{"formula": "Al25Hf12.5O62.5 glass (at.%)", "case": "point defect Cr_Al, average over sites", "xc": "hybrid DFT (HSE06)", "remark": "this method missed its lab check; a learned potential made the glass; only 1 of 6 sites gave a value", "vertical transition level (+2 → +3) relative to the valence band maximum [eV]": -0.50, "vertical charge transition level below the CBM, charge +2 to +3 [eV]": 6.23}
{"formula": "amorphous AlN", "case": "Ni on Al's site, mean over sites", "xc": "hybrid DFT (HSE06)", "remark": "this method missed its lab check in oxides; a learned potential made the glass; often inside a band", "vertical transition level (-1 → -2) relative to the valence band maximum [eV]": 3.99, "vertical charge transition level below the CBM, charge -1 to -2 [eV]": -0.47}